Compound  Space group  System  Functional  Remark  Result
tetragonal Al5CoLa  P4/mmm  -  PBEsol+DMFT  -  max. long-lived d moment (PM state) 0.061 μ_B; maximum instantaneous local moment of a d shell 1.347 μ_B; quasiparticle mass enhancement 1/Z 1.096
cubic ZnCuPt2  Fm-3m  -  DFT (PBEsol)  -  mean atomic volume 13.5 Å^3/atom
monoclinic TiTaGeSi3  C2  -  PET-OMat-S (machine-learned potential)  -  lowest zone-centre optic mode frequency (negative when imaginary) 135.2 1/cm
tetragonal Al2AuNb  P4/mmm  -  hybrid DFT (HSE06)  -  mean atomic volume 16.1 Å^3/atom
Cs2MoOBr5  I4mm  +3% biaxial strain in the (001) plane  hybrid DFT (HSE06)  without LO-TO splitting  highest optical phonon frequency at Γ 1024 1/cm
TiRu2PtAl2  Cmmm  -  DFT (PBEsol)  without LO-TO splitting  highest optical phonon frequency at Γ 352 1/cm
HfSeTe  P3m1  -  r2SCAN+D3(BJ)  without LO-TO splitting  highest optical phonon frequency at Γ 214 1/cm
TiSiO4  F-43m  -  WC  -  enthalpy of formation -2.88 eV/atom